Simulation summary

Compound; Space group; System; Theory; Remark; Result
Cs2KYBr6; Fm-3m; +2.4% biaxial strain in the (001) plane; PET-OMAD-S+D3(BJ) (machine-learned potential); -; "energy relative to the unstrained structure 5.967 meV atom⁻¹; avg. in-plane stress (+ = tension) 0.988 GPa"
FeIr6Cu; P4/mmm; -2.4% uniaxial strain along [110]; PET-OMat-S (machine-learned potential); -; "energy relative to the unstrained structure 10.18 meV atom⁻¹; uniaxial tensile stress (negative in compression) -10.42 GPa"
ZrTiO4; P21, No. 4; under +1.12% shear between [010] and [001]; DFT (PBEsol); -; "energy relative to the unstrained structure 0.343 meV atom⁻¹; σ_shear 0.965 GPa"
Mg3YTe4; Cmmm, No. 65; under biaxial strain of +1% in the (001) plane; PET-MAD-S 1.6 (machine-learned potential); -; "energy relative to the unstrained structure 1.602 meV atom⁻¹; avg. in-plane stress (+ = tension) 0.906 GPa"
orthorhombic SiSe2; Ibam; +1.5% biaxial strain in the (001) plane; MACE-MPA-0+D3(BJ) (machine-learned potential); -; "energy relative to the unstrained structure 1.363 meV atom⁻¹; avg. in-plane stress (+ = tension) 0.487 GPa"
Rb2CsNbO4; I-42m, No. 121; under +3% shear between [001] and [100]; DFT (PBEsol); -; "energy relative to the unstrained structure 0.854 meV atom⁻¹; σ_shear 0.372 GPa"
Pb2CoTeO6; R-3, No. 148; [0001] axis strained uniaxially by +3.6%; PET-OMat-S (machine-learned potential); -; "energy relative to the unstrained structure 7.202 meV atom⁻¹; uniaxial tensile stress (negative in compression) 4.383 GPa"
ScAuAl; P-62c, No. 190; under biaxial strain of +0.8% in the (10-10) plane; SG4; doubtful: the k-mesh, or the interpolation on it, may be too coarse; energy relative to the unstrained structure 1.193 meV atom⁻¹
MnFe4Al3; P4/mmm, No. 123; under uniaxial strain of +2% in the [001] direction, other dimensions fixed; DFT (LDA); doubtful: the cells may be in different spin or electronic states, so their differences needn't come from the stated change; energy relative to the unstrained structure 8.636 meV atom⁻¹
MgGaSiN3; Cc, No. 9; under biaxial strain of -1% in the (001) plane; SevenNet-l3i5 (machine-learned potential); -; "energy relative to the unstrained structure 2.685 meV atom⁻¹; avg. in-plane stress (+ = tension) -3.927 GPa"
hexagonal CdS; -; under +3% shear between [0001] and [11-20]; DFT (PBEsol); -; "energy relative to the unstrained structure 1.048 meV atom⁻¹; σ_shear 0.449 GPa"
Cd3STe2; Imm2, No. 44; under biaxial strain of -2% in the (001) plane; DFT (r2SCAN); -; "energy relative to the unstrained structure 3.773 meV atom⁻¹; avg. in-plane stress (+ = tension) -0.894 GPa"
ZrO2; Pca21, No. 29; under biaxial strain of +3% in the (010) plane; DFT (r2SCAN); doubtful: two programs disagree under PBEsol; energy relative to the unstrained structure 20.89 meV atom⁻¹
V2CO; P63/mmc, No. 194; under +1.2% shear between [0001] and [1-100]; MACE-MPA-0 (machine-learned potential); -; "energy relative to the unstrained structure 0.010 meV atom⁻¹; σ_shear 0.041 GPa"
Pb3SnS4; Pmm2, No. 25; [010] axis strained uniaxially by +1.2%; rev-vdW-DF2; -; "energy relative to the unstrained structure 0.674 meV atom⁻¹; uniaxial tensile stress (negative in compression) 0.737 GPa"
Zr4VMo5Ir2; Amm2, No. 38; under +3.6% shear between [100] and [001]; MACE-MPA-0 (machine-learned potential); -; "energy relative to the unstrained structure 4.122 meV atom⁻¹; σ_shear 2.080 GPa"
Ti3Pt4Bi4; I-42m, No. 121; under biaxial strain of +2% in the (100) plane; DFT (PBEsol); -; "energy relative to the unstrained structure 6.703 meV atom⁻¹; avg. in-plane stress (+ = tension) 2.433 GPa"
RuNiAl2; P4/mmm, No. 123; under biaxial strain of +1% in the (100) plane; PET-OMat-S (machine-learned potential); -; "energy relative to the unstrained structure 2.763 meV atom⁻¹; avg. in-plane stress (+ = tension) 3.406 GPa"
Ti4RuAu; P4/mmm, No. 123; [001] axis strained uniaxially by +1.2%; DFT (PBEsol); doubtful; energy relative to the unstrained structure 0.540 meV atom⁻¹
Ga8P4As3Sb; P3m1, No. 156; under uniaxial strain of +2% in the [11-20] direction, other dimensions fixed; PET-OMAD-S (machine-learned potential); -; "energy relative to the unstrained structure 3.112 meV atom⁻¹; uniaxial tensile stress (negative in compression) 2.237 GPa"
RuTiTaO6; P42nm; -1.5% biaxial strain in the (001) plane; PET-OMat-S (machine-learned potential); -; "energy relative to the unstrained structure 5.051 meV atom⁻¹; avg. in-plane stress (+ = tension) -4.738 GPa"
AgSb2F12; P-1, No. 2; under biaxial strain of +1.6% in the (001) plane; rVV10; -; "energy relative to the unstrained structure 0.622 meV atom⁻¹; avg. in-plane stress (+ = tension) 0.472 GPa"
W2Si3Ge; Amm2, No. 38; under uniaxial strain of +2.4% in the [100] direction, other dimensions fixed; PET-OMAD-S (machine-learned potential); -; "energy relative to the unstrained structure 10.05 meV atom⁻¹; uniaxial tensile stress (negative in compression) 9.469 GPa"
SiF4; C2/c; -1% biaxial strain in the (001) plane; vdW-DF-C09; -; "energy relative to the unstrained structure 0.436 meV atom⁻¹; avg. in-plane stress (+ = tension) -0.613 GPa"
HfTiNbSn; P4mm; -1.6% biaxial strain in the (001) plane; PET-OMAD-S (machine-learned potential); -; "energy relative to the unstrained structure 5.572 meV atom⁻¹; avg. in-plane stress (+ = tension) -2.920 GPa"
Cu2GaFeO4; P-6m2, No. 187; under +2.25% shear between [1-100] and [0001]; DFT (PBEsol); doubtful; "energy relative to the unstrained structure 0.550 meV atom⁻¹; σ_shear 0.762 GPa"
In5AlP5Sb; P3m1; +2% uniaxial strain along [1-100], other dimensions held; GFN1-xTB (tight binding); -; "energy relative to the unstrained structure 2.797 meV atom⁻¹; uniaxial tensile stress (negative in compression) 1.947 GPa"
PbMoF6; P312, No. 149; [0001] axis strained uniaxially by -1.5%; CHGNet 0.3.0 (machine-learned potential); -; "energy relative to the unstrained structure 0.254 meV atom⁻¹; uniaxial tensile stress (negative in compression) -0.303 GPa"
AuCuIn2Bi4; P3m1, No. 156; under biaxial strain of -1% in the (0001) plane; PET-OMat-S (machine-learned potential); -; "energy relative to the unstrained structure 0.786 meV atom⁻¹; avg. in-plane stress (+ = tension) -0.427 GPa"
La3NbO7; Cmcm; +2.4% uniaxial strain along [010], other dimensions held; DFT (r2SCAN); -; "energy relative to the unstrained structure 4.086 meV atom⁻¹; uniaxial tensile stress (negative in compression) 3.967 GPa"
TaNbRu2Cu4; Pmm2, No. 25; under uniaxial strain of +2% in the [001] direction, other dimensions fixed; PET-OMAD-S (machine-learned potential); -; "energy relative to the unstrained structure 4.241 meV atom⁻¹; uniaxial tensile stress (negative in compression) 4.922 GPa"
LaMn2Si2N; Cmmm; -1% uniaxial strain along [100]; MACE-MPA-0 (machine-learned potential); -; "energy relative to the unstrained structure 1.106 meV atom⁻¹; uniaxial tensile stress (negative in compression) -2.493 GPa"